{"formula": "CaBeBr4", "sg": "Cmcm", "xc": "DFT-HSE06", "calculated bandgap [eV]": 5.0}
{"formula": "ZrOF₂·6H₂O", "sg": "P2/m", "xc": "r2SCAN+rVV10", "ρ [g/cm3]": 2.11, "cohesion energy [eV per atom]": 4.10}
{"formula": "Pd₃Ra₂", "sg": "Immm", "xc": "r2SCAN+rVV10", "net spin moment [μB per atom]": 0.0}
{"formula": "HfPbS₃", "sg": "Pnma", "xc": "r2SCAN+rVV10", "ΔHf [eV per atom]": -1.4}
{"formula": "LiYS2", "sg": "R-3m", "xc": "DD-r2SCANH with spin-orbit coupling", "difference between the lowest direct and fundamental band gaps (E_dir − Eg) in DD-r2SCANH [eV]": 1.14}
{"formula": "SSeTh", "sg": "P2₁/m", "xc": "DFT-HSE06", "calculated minimum direct band gap [eV]": 3.48}
{"formula": "ClO₄Ta", "sg": "P2₁", "xc": "DFT-r2SCAN", "atomic volume [A^3/atom]": 15}
{"formula": "O₃RaSi", "sg": "Cmc2₁", "xc": "DFT-r2SCAN", "high-frequency dielectric constant": 2.88, "lowest optical phonon frequency ω_opt(Γ) [1/cm]": 43, "wavenumber of the highest vibrational mode at the Brillouin zone center with TO–LO splitting [1/cm]": 1062, "average frequency ω_avg of the polar lattice vibrations [1/cm]": 129}
{"formula": "SbTe₃Th₄", "sg": "Pm3̄m", "xc": "DFT-r2SCAN", "flat-surface absorptance averaged over the solar spectrum [%]": 42, "−ε′/ε″ (800 nm)": 1.55, "reflectivity R(λ = 800 nm) [%]": 74, "T_vis (daylight, 10 nm thick film) [%]": 59, "variation of reflectance R with polarisation at 800 nm [points]": 0, "intermediate-to-maximum principal plasma frequency ratio": 1}
{"formula": "BeHSbSr", "sg": "P3m1", "xc": "r2SCAN+rVV10", "ρ [g/cm3]": 4.81, "signed distance to the hull of all other phases (positive above) [meV atom⁻¹]": -98, "cohesion energy [eV per atom]": 3.49}
{"formula": "defect chalcopyrite mercury gallium selenide", "sg": "I4̄", "xc": "r2SCAN+rVV10", "electron effective mass m* [mₑ]": 0.15}
{"formula": "Hf₂MgS₄", "sg": "C2/m", "xc": "DFT-r2SCAN", "calculated bandgap [eV]": 0.0}
{"formula": "AcHS", "sg": "P4/nmm", "xc": "DFT-r2SCAN", "net spin moment [μB per atom]": 0.0}
{"formula": "CsCl-type HgLi", "xc": "DFT-r2SCAN", "ρ [g/cm3]": 9.61, "signed distance to the hull of all other phases (positive above) [meV atom⁻¹]": -39, "cohesion energy [eV per atom]": 1.40, "DOS at the Fermi level [per eV per atom]": 0.29}
{"formula": "ILa₂Re₂", "sg": "P6₃/mmc", "xc": "r2SCAN+rVV10", "atomic volume [A^3/atom]": 29}
{"formula": "Cl₅PdZn", "sg": "I4̄", "case": "wavelength: 633, thickness: 10", "xc": "DFT-PBE", "b* component in CIE L*a*b* color space": 13, "chroma √(a*² + b*²)": 13, "flat-surface absorptance averaged over the solar spectrum [%]": 64, "light transmittance τv for a 10-nm-thick layer [%]": 70, "hyperbolic bandwidth [eV]": 1.08}
{"formula": "H₃LiMoN₂", "sg": "P6̄m2", "xc": "vdW-DF3-opt2", "ρ [g/cm3]": 3.50, "signed distance to the hull of all other phases (positive above) [meV atom⁻¹]": 50}
{"formula": "AsSbTh", "sg": "I4/mmm", "xc": "r2SCAN+rVV10", "ρ [g/cm3]": 8.95, "cohesion energy [eV per atom]": 5.21, "DOS at the Fermi level [per eV per atom]": 0.261}
{"formula": "P₄Si₂W", "sg": "R3m", "xc": "r2SCAN+rVV10", "calculated Kane energy parameter of the lowest vertical band-to-band transition [eV]": 2.03}
{"formula": "BrCsN₃Rb", "sg": "P4/nmm", "xc": "DFT-r2SCAN", "net spin moment [μB per atom]": 0.0}
{"formula": "H₄Li₂Sc", "sg": "R3̄m", "xc": "DFT-r2SCAN", "net spin moment [μB per atom]": 0.0}
{"formula": "monoclinic NbO(PO4)", "sg": "P21/c", "xc": "DFT-r2SCAN", "ΔHf [eV per atom]": -2.7}
{"formula": "LiScAs2O7", "sg": "C2", "xc": "DD-r2SCANH with spin-orbit coupling", "difference between the lowest direct and fundamental band gaps (E_dir − Eg) in DD-r2SCANH [eV]": 0.09}
{"formula": "CaHNbO₄", "sg": "P2₁", "xc": "DFT-r2SCAN", "ρ [g/cm3]": 4.05, "signed distance to the hull of all other phases (positive above) [meV atom⁻¹]": 33, "cohesion energy [eV per atom]": 5.88}